{"formula": "ordered BaZr0.5Ti0.5O3", "sg": "Pmm2", "case": "+0.5% isotropic strain within the (010) plane", "xc": "RPBE", "computed minimum direct energy gap [eV]": 2.809}
{"formula": "ordered K0.5Na0.5Ta0.5Nb0.5O3", "sg": "Pmmm", "xc": "HSE06@PBE", "computed minimum direct energy gap [eV]": 3.755}
{"formula": "ScInO3", "sg": "R-3c", "xc": "r2SCANh", "computed minimum direct energy gap [eV]": 3.326}
{"formula": "SnTi2SiO8", "sg": "Cmm2", "xc": "HSEsol", "computed minimum direct energy gap [eV]": 3.329}